Simulation summary

crystal	space group	theory	result
Sr<sub>3</sub>RhCmO<sub>6</sub>	R-3c	DFT-r2SCAN	hole effective mass in the ab plane 5.0 m0; hole effective mass along the c axis 2.1 m0
rubidium calcium bromide (RbCaBr<sub>3</sub>)	Pnma	r²SCAN+rVV10	hole effective mass along the c axis 5.0 m0; hole effective mass along the b axis 5.1 m0; m<sub>h</sub>* (∥ a) 7.5 m0
LaSbTe	Pnma	r²SCAN+rVV10	hole effective mass along the b axis 0.26 m0; m<sub>h</sub>* (∥ a) 0.33 m0; hole effective mass along the c axis 1.1 m0
C<sub>11</sub>H<sub>11</sub>N<sub>3</sub>O<sub>2</sub>	Cc	r²SCAN+rVV10	hole effective mass along the b axis 11 m0; hole effective mass along the c axis 15 m0
Al<sub>9</sub>CrO<sub>18</sub>B<sub>2</sub>	P1	r²SCAN+U	effective mass of holes in a direction inclined at 12° to [101] 5.8 m0; effective mass of holes in a direction inclined at 9° to [10−1] 18 m0
Ni17O4(AsO6)2(AsO4)4	P2/m	r²SCAN+U	hole effective mass along the b axis 4.0 m0
double perovskite RuEuSr<sub>2</sub>O<sub>6</sub>	-	DFT-r2SCAN	hole effective mass m<sub>h</sub>* normal to the (001) plane 1.9 m0; m<sub>h</sub>* (∥ a) 3.1 m0; hole effective mass along the b axis 3.9 m0
Rb4RhSbCl12	P4/mmm	r²SCAN+rVV10	hole effective mass in the ab plane 2.1 m0
SrAsF<sub>7</sub>	P-1	DFT-r2SCAN	m<sub>h</sub>* (∥ a) 1.1 m0
C<sub>7</sub>H<sub>6</sub>N<sub>2</sub>O<sub>3</sub>	P2<sub>1</sub>/c	r²SCAN+rVV10	m<sub>h</sub>* (∥ a) 2.0 m0; hole effective mass along the b axis 13 m0; hole effective mass m<sub>h</sub>* normal to the (001) plane 16 m0
MoK<sub>2</sub>I<sub>2</sub>Cl<sub>4</sub>	C2/m	r²SCAN+U+rVV10	effective mass of holes in a direction inclined at 23° to [101] 1.9 m0; hole effective mass along the b axis 3.2 m0; effective mass of holes in a direction inclined at 13° to [10−1] 10 m0
C<sub>9</sub>H<sub>9</sub>ClO	Fdd2	r²SCAN+rVV10	m<sub>h</sub>* (∥ a) 2.3 m0; hole effective mass along the c axis 6.4 m0
C<sub>11</sub>H<sub>9</sub>NO<sub>2</sub>	P-1	r²SCAN+rVV10	effective mass of holes in a direction inclined at 12° to [101] 2.9 m0; effective mass of holes in a direction inclined at 16° to [110] 11 m0; effective mass of holes in a direction inclined at 23° to [1−1−1] 24 m0
Ca<sub>6</sub>AsP<sub>2</sub>Cl<sub>3</sub>	C2/m	r²SCAN+rVV10	m<sub>h</sub>* (∥ a) 1.6 m0; hole effective mass along the b axis 1.6 m0; hole effective mass m<sub>h</sub>* normal to the (001) plane 3.5 m0
Cs4RbKAs2	P-6m2	r²SCAN+rVV10	hole effective mass in the ab plane 2.4 m0; hole effective mass along the c axis 2.8 m0
InBi<sub>3</sub>Na<sub>4</sub>S<sub>8</sub>	R-3m	DFT-r2SCAN	hole effective mass in the ab plane 1.4 m0; hole effective mass along the c axis 6.0 m0
H<sub>5</sub>O<sub>7</sub>InP<sub>2</sub>	P6<sub>3</sub>mc	r²SCAN+rVV10	hole effective mass in the ab plane 1.9 m0
C<sub>5</sub>H<sub>9</sub>FN<sub>2</sub>O<sub>3</sub>	P2<sub>1</sub>2<sub>1</sub>2<sub>1</sub>	r²SCAN+rVV10	m<sub>h</sub>* (∥ a) 4.7 m0; hole effective mass along the b axis 7.1 m0
SrV2O6	P-31m	DFT-r2SCAN	hole effective mass in the ab plane 1.8 m0; hole effective mass along the c axis 1.4 m0
CeClF<sub>2</sub>	Cmcm	r²SCAN+U	m<sub>h</sub>* (∥ a) 28 m0; hole effective mass along the c axis 30 m0
Cr<sub>2</sub>ScBi<sub>3</sub>O<sub>12</sub>	C2/c	DFT-r2SCAN	hole mass 26° off the c-axis 1.3 m0; effective mass of holes in a direction inclined at 21° to [101] 2.2 m0; hole effective mass along the b axis 3.7 m0
NaBiSn$_2$Br$_8$	P2/m	r²SCAN+rVV10	effective mass of holes in a direction inclined at 7° to [10−1] 0.44 m0; hole effective mass along the b axis 0.69 m0; effective mass of holes in a direction inclined at 10° to [101] 2.0 m0
CsCmS2	R-3m	r²SCAN+rVV10	hole effective mass in the ab plane 0.76 m0; hole effective mass along the c axis 15 m0
NpInBr<sub>4</sub>	C2/c	r²SCAN+rVV10	hole effective mass along the c axis 3.1 m0; effective hole mass m<sub>h</sub> along the reciprocal axis a* 20 m0; hole effective mass along the b axis 22 m0
Ca3Al2N4	P21/c	DFT-r2SCAN	hole effective mass along the b axis 3.6 m0; hole mass 9° off the a-axis 4.2 m0; m<sub>h</sub>* (9° from c*) 8.8 m0
OsNiRaO<sub>6</sub>	P312	r²SCAN+U	hole effective mass in the ab plane 6.5 m0; hole effective mass along the c axis 11 m0
C8H12ClN3O3S	P21	r²SCAN+rVV10	m<sub>h</sub>* (∥ a) 2.5 m0; hole effective mass m<sub>h</sub>* normal to the (001) plane 10 m0
HgK<sub>6</sub>Se<sub>4</sub>	P6<sub>3</sub>mc	r²SCAN+rVV10	hole effective mass in the ab plane 6.3 m0; hole effective mass along the c axis 0.89 m0
SnCaTl<sub>2</sub>Cl<sub>6</sub>	R3	r²SCAN+rVV10	hole effective mass in the ab plane 2.1 m0; hole effective mass along the c axis 2.8 m0
CsAgPuSe3	Cmcm	r²SCAN+rVV10	hole effective mass along the c axis 0.73 m0; m<sub>h</sub>* (∥ a) 4.1 m0
TcRbF<sub>8</sub>	P4/nmm	DFT-r2SCAN	hole effective mass in the ab plane 25 m0
MoSr<sub>3</sub>N<sub>4</sub>	Pbca	DFT-r2SCAN	hole effective mass along the b axis 5.1 m0; hole effective mass along the c axis 8.2 m0; m<sub>h</sub>* (∥ a) 9.3 m0